DFT results

## MnCoGe (P6$_3$/mmc)
PBEsol+SOC results
computed bandgap energy: 0.00 eV

## PtZnO2 (R-3m)
DFT (PBEsol) results
N(E) within ~0.4 eV of E$_F$: 0.617 states/eV per atom

## AlGaSe$_3$ (Pmm2), superlattice with a 1 + 1 repeat
DFT (PBEsol) results
electron effective mass m*: 0.16 mₑ

## CrFeIr6 (P4/mmm), 1 + 1 superlattice
optPBE-vdW results
N(E) within ~0.4 eV of E$_F$: 0.985 states/eV per atom
spin polarisation in the vicinity of the Fermi level: 12.79 %
largest on-site spin moment: 2.758 μ_B
element-resolved orbital moment for the most magnetic element: 0.117 μ_B